Simulation summary

r2SCAN predicts that hexagonal RaCO3 (radium carbonate) [P63mc] has a calculated minimum direct band gap of 4.79 eV.

r2SCAN+rVV10 gives tetragonal ordered Cs0.2K0.8Cl [I4/mmm] a formation energy of -2.26 eV per atom.

r2SCAN predicts that tetragonal ZrCoPH [P4/nmm] has a formation energy of -0.88 eV per atom.

r2SCAN+U+V (U and V by linear response) gives tetragonal Mn2CrF6 [P42/mnm] (element: Cr) a maximum local magnetic moment (r2SCAN+U+V) of 4.25 μ_B.

r2SCAN gives Cs2PbHgF6 [Fm-3m] a formation energy of -2.30 eV per atom.

r2SCAN+U predicts that hexagonal Zr2TiO3 [P-62m] has a compression modulus of 211 GPa.

r2SCAN predicts that cubic YMgAu2 [Fm-3m] has a formation energy of -0.81 eV per atom.

r2SCAN gives orthorhombic Ba2HgSb2 [Cmc21] a formation energy of -1.02 eV per atom.